First-principles data

| formula | symmetry | system | method | remark | result |
|---|---|---|---|---|---|
| AlNi2P (010) surface | P2_1/c, no. 14 | 13.6 Å film | HISS | - | DOS near E_F (about ±0.2 eV) 0.245 states/eV per atom |
| In4PtIrSc2 | Amm2, no. 38 | - | SCAN+rVV10 | - | DOS near E_F (about ±0.4 eV) 0.424 states/eV per atom |
| Cs2TcF6 | P-3m1 | neutral F interstitial, 27-atom cell, from the pure elements | TM | doubtful: it includes the strain energy of another functional's geometry | E_form -2.24 eV |
| aluminate sodalite Al6Cd4O12S | - | neutral He interstitial, 46-atom cell, from the pure elements | MACE-MPA-0 (machine-learned potential) | - | E_form 0.28 eV |